Task: estimate the r2SCAN+rVV10 result for a neutral Te vacancy in La10Sb3Te3 (space group P-62m) (Te-rich).
Answer: energy of formation 5.04 eV

Q: What does r2SCAN+rVV10 give for a neutral Ga vacancy in Ga2TeSe (space group R3m) (Ga-rich)?
A: The energy of formation is 1.97 eV.

Q: What does r2SCAN give for a neutral N monovacancy in Mg2Fe2Ge2N (space group C2/m, no. 12) (N-rich)?
A: The energy of formation is 2.42 eV.

Q: What does r2SCAN+rVV10 give for a neutral Ti monovacancy in Pb2Ti3O8 (space group C2/m, no. 12) (Ti-rich)?
A: The energy of formation is 11.61 eV.

Task: estimate the r2SCAN result for a neutral La vacancy in LaRuIn5 (space group P4/mmm) (La-rich).
Answer: energy of formation 3.49 eV

Task: estimate the r2SCAN result for a neutral La monovacancy in LaAu2Si2 (space group I4/mmm, no. 139) (La-rich).
Answer: energy of formation 4.60 eV

Task: estimate the r2SCAN result for a neutral Ga monovacancy in InGa5N6 (space group P3m1, no. 156) (Ga-rich).
Answer: energy of formation 6.50 eV

Q: What does r2SCAN give for a neutral Fe monovacancy in Sm2FeIr3 (space group R-3m, no. 166) (Fe-rich)?
A: The energy of formation is 1.88 eV.

Task: estimate the r2SCAN result for a neutral Al monovacancy in Al2CTe (space group I-42d, no. 122) (Al-rich).
Answer: energy of formation 3.89 eV

Task: estimate the r2SCAN result for a neutral S vacancy in In2HfS3 (space group P21/m) (S-rich).
Answer: energy of formation 2.83 eV

Task: estimate the r2SCAN result for a neutral O vacancy in BaCaTi2O6 (space group Amm2) (O-rich).
Answer: energy of formation 5.81 eV

Q: What does r2SCAN give for a neutral Bi monovacancy in BiInS2 (space group P21/m, no. 11) (Bi-rich)?
A: The energy of formation is 0.73 eV.

Task: estimate the r2SCAN result for a neutral O monovacancy in Ca2HfO4 (space group Pbca, no. 61) (O-rich).
Answer: energy of formation 6.96 eV

Q: What does r2SCAN give for a neutral O monovacancy in perovskite CdHfO3 (O-rich)?
A: The energy of formation is 4.98 eV.

Task: estimate the r2SCAN+rVV10 result for a neutral Ge vacancy in Sc2GeTe4 (space group C2/m) (Ge-rich).
Answer: energy of formation 0.49 eV

Task: estimate the r2SCAN+rVV10 result for a neutral S monovacancy in spinel CdIn2S4 (S-rich).
Answer: energy of formation 2.87 eV